Calculated properties

We ran PBEsol on the band of the scissor of OH2 bonded to Y (one mode per cell) at the reacting site before the step Y-O-H* + HfCl4 → Y-O-HfCl3* + HCl (earlier: YCp3 binds at O-H and loses Cp as CpH, then H2O replaces the grafted group's Cp with OH, releasing CpH (twice)) on hydroxylated (101) face of α-cristobalite SiO2 with 4.9 OH nm⁻² present as single silanols (1.6 nm² supercell) (remark: such values missed their lab check in r2SCAN+rVV10; one OH had gained or lost an atom beforehand, which the equation doesn't show) and found that its harmonic wavenumber is 1519 cm-1.

We ran PBEsol at r2SCAN's lattice on a defect pair of N replacing O and F replacing O in tetragonal GeO2 (charge 0, C2v symmetry, local vibrational mode: the highest of 2) (remark: its lab check passed, but had no case like this; may lie within the host's longitudinal optical band) and found that its harmonic wavenumber is 898 cm-1.

When Sc on Al's site next to interstitial N in wurtzite AlN (P63mc) (charge +1, Cs symmetry, local vibrational mode: the only one, mainly a stretch of N-N) is calculated with PBEsol at r2SCAN's lattice, the harmonic wavenumber is 1556 cm-1.

We ran r2SCAN+rVV10 on the band of the bend of OH bonded to two Hf (the higher in wavenumber of 2 such; one mode per cell) at the reacting site before the step O-MoF5* + H2O → O-MoF4(OH)* + HF (earlier: MoF6 binds at O-H and loses F as HF) on hydroxylated monoclinic HfO2(-111), with 2.3 terminal OH and 2.3 bridging OH per nm² (1.3 nm² cell) (remark: such values missed their lab check in r2SCAN+rVV10; other bonds also changed, which the equation doesn't show) and found that its harmonic wavenumber is 784 cm-1.

When B on Ga's site next to Mn on Ga's site in wurtzite GaN (P63mc) (charge +2, Cs symmetry, local vibrational mode: the 3rd highest of 8 found about its light atoms, mostly of atoms other than the defect's B) is calculated with r2SCAN, the harmonic wavenumber is 799 cm-1.

We ran rev-vdW-DF2 on the band of the Mo-O stretch of O bonded to Mo and Ru (one mode per cell) at the reacting site after the step MoO2Cl* → MoO2* + Cl* (earlier: MoO2Cl2 dissociates at its bond to Cl) on clean Ru(0001) (1.0 nm² supercell) (remark: such values missed their lab check in r2SCAN+rVV10; the product may have lower forms) and found that its harmonic wavenumber is 731 cm-1.

When the band of the antisymmetric N-C stretch of CH3 bonded to N (mixed with the rock of CH3 bonded to N; the lower in wavenumber of 2 such; one mode per cell) at the reacting site after the step Hf(NMe2)4 → Hf(NMe2)3* + NMe2* on bare Ge(100), with buckled dimers (p(2×2)) (1.3 nm² cell) is calculated with r2SCAN+rVV10 (remark: the product may have lower forms), the harmonic wavenumber is 1043 cm-1 and the harmonic wavenumber with D in place of H is 821 cm-1.

When the band of the bend of CH bonded to two C (the 3rd highest in wavenumber of 9 such; 2 modes per cell) at the reacting site after the step Si-H* + SiPh(OMe)3 → Si-SiPh(OMe)2* + MeOH on H/Si(100)-(2×1) at 1 ML coverage (one H on each dimerized Si) (1.2 nm² supercell) is calculated with r2SCAN+rVV10 (remark: the product may have lower forms), the harmonic wavenumber (intensity-weighted mean) is 1194 cm-1 and the harmonic wavenumber with D in place of H is 874 cm-1.

We ran PBEsol at r2SCAN's lattice on a defect pair of a C interstitial and Ge at a substitutional site in C (Fd-3m) (charge +1, C1 but nearly Cs symmetry, local vibrational mode: the 2nd highest of 3 found about its light atoms) and found that its harmonic wavenumber is 1649 cm-1.

We ran rev-vdW-DF2 on the band of the Hf-Cl stretch of Cl bonded to Hf and Ti (2 modes per cell) at the reacting site after the step HfCl4 → HfCl3* + Cl* on bare TiN(100) (1.2 nm² cell) (remark: such values missed their lab check in r2SCAN+rVV10; the product may have lower forms; less sure, as it couples to atoms that were held) and found that its harmonic wavenumber (intensity-weighted mean) is 335 cm-1.

When the band of the N-H stretch of weakly hydrogen-bonded NH bonded to two Si (2 modes per cell) at the reacting site before the step Ru(chd)(CO)3 → Ru(chd)(CO)2* + CO (chd = 1,3-cyclohexadiene) on β-phase Si3N4 (0001) surface with areal densities of 6.0 NH2/nm² and 6.0 NH/nm² (1.5 nm² supercell) is calculated with r2SCAN+rVV10 (remark: such values missed their lab check in r2SCAN+rVV10), the harmonic wavenumber (intensity-weighted mean) is 3394 cm-1 and the harmonic wavenumber with D in place of H is 2479 cm-1.

When the band of the Hf-Cl stretch of Cl bonded to Co and Hf (one mode per cell) at the reacting site after the step HfCl4 → HfCl3* + Cl* on clean Co(0001) (0.8 nm² supercell) is calculated with r2SCAN+rVV10 (remark: such values missed their lab check in r2SCAN+rVV10; the product may have lower forms), the harmonic wavenumber is 331 cm-1.

When a defect pair of S replacing O and Na replacing Zn in ZnO (charge +3, C1 but nearly Cs symmetry, local vibrational mode: the 2nd highest of 6 found about its light atoms, an asymmetric O-S-O stretch) is calculated with HSE06 at r2SCAN's lattice (remark: its lab check passed, but had no case like this; further local modes may be missing), the harmonic wavenumber is 795 cm-1.

We ran r2SCAN on a defect pair of Si replacing Zr and Hf replacing Zr in monoclinic ZrO2 (charge -1, C1 symmetry, local vibrational mode: the 2nd highest of 2, mainly a stretch of O-Si) (remark: its lab check passed, but had no case like this; may lie within the host's longitudinal optical band) and found that its harmonic wavenumber is 852 cm-1, its harmonic wavenumber (³⁰Si in place of ²⁸Si at the defect's Si) is 846 cm-1 and its harmonic wavenumber (¹⁸O in place of ¹⁶O at an O 1.66 Å from the defect's Si) is 821 cm-1.

We ran RPBE at r2SCAN's lattice on a defect pair of Si replacing B and C replacing As in c-BAs (charge 0, C3v symmetry, local vibrational mode: the highest of 9) and found that its harmonic wavenumber (64-site cell, one k-point) is 756 cm-1.

When the band of the bend of OH bonded to Ga (one mode per cell) at the reacting site before the step O-H* + Si2Cl6 → O-Si(SiCl3)Cl2* + HCl (SiCl3 = trichlorosilyl) on amorphous InGaZnO4 surface model (OH coverage = 6.9 nm⁻²) (1.2 nm² supercell) is calculated with r2SCAN+rVV10 (remark: such values missed their lab check in r2SCAN+rVV10; one small patch, and a learned potential made the glass), the harmonic wavenumber is 985 cm-1 and the harmonic wavenumber with D in place of H is 731 cm-1.

We ran r2SCAN on Be on Al's site next to O on As's site in zinc-blende AlAs (F-43m) (charge 0, C3v symmetry, local vibrational mode: the 3rd highest of 7) (remark: may lie within the host's longitudinal optical band) and found that its harmonic wavenumber is 415 cm-1, its harmonic wavenumber (64-site cell, one k-point) is 415 cm-1 and its harmonic wavenumber (¹⁸O in place of ¹⁶O at the defect's O) is 411 cm-1.

We ran rev-vdW-DF2 on the band of the bend of OH bonded to three La (the 4th highest in wavenumber of 4 such; one mode per cell) at the reacting site before the step O-H* + HfCl4 → O-HfCl3* + HCl on hexagonal La2O3(0001) hydroxylated to 10.0 OH groups per nm² (1.2 nm² supercell) (remark: such values missed their lab check in r2SCAN+rVV10; one of several forms of this termination) and found that its harmonic wavenumber is 499 cm-1.

We ran PBEsol at r2SCAN's lattice on C on Si's site next to O on C's site in 3C-SiC (F-43m) (3C polytype, charge +2, C3v symmetry, local vibrational mode: the only one, 2-fold degenerate) (remark: may lie within the host's longitudinal optical band) and found that its harmonic wavenumber is 1032 cm-1.

We ran r2SCAN on O on As's site next to Si on Ga's site in zinc-blende GaAs (F-43m) (charge +2, Cs symmetry, local vibrational mode: the 3rd highest of 4) and found that its harmonic wavenumber is 394 cm-1, its harmonic wavenumber (64-site cell, one k-point) is 399 cm-1, its harmonic wavenumber (³⁰Si in place of ²⁸Si at the defect's Si) is 388 cm-1 and its harmonic wavenumber (¹⁸O in place of ¹⁶O at the defect's O) is 384 cm-1.

When the band of the O-H stretch of weakly hydrogen-bonded OH bonded to two Al (3 modes per cell) at the reacting site after the step O-H* + HfBr4 → O-HfBr3* + HBr on hydroxylated α-Al2O3(0001), with 15.3 bridging OH per nm² (1.4 nm² cell) is calculated with PBEsol (remark: such values missed their lab check in r2SCAN+rVV10; the product may have lower forms), the harmonic wavenumber (intensity-weighted mean) is 3500 cm-1.

When the band of the antisymmetric N-C stretch of CH3 bonded to N (mixed with the rock of CH3 bonded to N; the higher in wavenumber of 2 such; one mode per cell) at the reacting site after the step SiMe3* → SiMe2* + Me* (earlier: SiMe3(NMe2) dissociates at its bond to NMe2) on clean Al(111) (1.1 nm² supercell) is calculated with rev-vdW-DF2 (remark: such values missed their lab check in r2SCAN+rVV10; the product may have lower forms), the harmonic wavenumber is 1085 cm-1.

We ran PBEsol on the band of the W-O stretch of O bonded to Hf and W (one mode per cell) at the reacting site after the step HfCl4 → HfCl3* + Cl* on bare monoclinic WO3(001) (1.1 nm² cell) (remark: such values missed their lab check in r2SCAN+rVV10; the product may have lower forms) and found that its harmonic wavenumber is 789 cm-1.

When a defect pair of H at an interstitial site and Al replacing Zn in zincblende ZnS (F-43m) (charge 0, C3v symmetry, local vibrational mode: the 2nd highest of 5, a bend or wag of H across its bond to Al, 2-fold degenerate) is calculated with PBEsol at r2SCAN's lattice, the harmonic wavenumber (64-site cell, one k-point) is 853 cm-1.